DFT results

| Crystal | Symmetry | Functional | Remark | Highest zone-center phonon frequency [cm⁻¹] |
|---|---|---|---|---|
| rhombohedral ordered In0.5Al0.5As0.5Sb0.5 | R3m | DFT (r2SCAN) | without LO-TO splitting | 350 |
| trigonal PtNiTe2 | P-3m1 | DFT-PBE | without LO-TO splitting | 181 |
| orthorhombic K2PdAs2 | Cmcm | PET-OMat-S (machine-learned potential) | without LO-TO splitting | 275 |
| hcp elemental iron | P63/mmc | DFT-PBE | doubtful; without LO-TO splitting | 324 |